Simulation summary

MnPdNiGa (space group I-4m2, #119), +2% equibiaxial strain in (001); SCAN; electronic density of states near the Fermi level (within about 0.2 eV) 0.374 states/eV per atom; mean magnitude of the group velocity on the Fermi surface 6.715 10⁵ m/s; spin polarisation of the electronic states near the Fermi level 1.17 %; highest spin moment of any atom 3.849 Bohr magnetons